[r2SCAN+rVV10] MgSe2Zn [P-4m2, no. 115], Sb(Zn), an ordered alloy: distance from the Sb atom to its nearest neighbour, Se (charge 0) = 2.72 Å, displacement of the Sb atom from the lattice site (charge 0) = 0.80 Å, distance from the Sb atom to its nearest neighbour, Se (charge -1) = 2.76 Å, displacement of the Sb atom from the lattice site (charge -1) = 0.94 Å